1. LiRaAgAs2 (I-4m2): r²SCAN DOS within ~0.4 eV of E_F 0.179 states/eV per atom
2. Sr2Ir2Si (C2/c), (100) surface, 9.6 Å film: r²SCAN surface energy per unit area 0.98 J m-2
3. hexagonal Hf₂S (P6₃/mmc, #194), vanadium-for-hafnium substitution, 1 out of 16: GGA-PBEsol energy of substitution 1.38 eV
4. (100) orthorhombic Ta₂Ge surface (Pnma, #62), film thickness 13.6 Å: HSEsol DOS within ~0.2 eV of E_F 0.357 states/eV per atom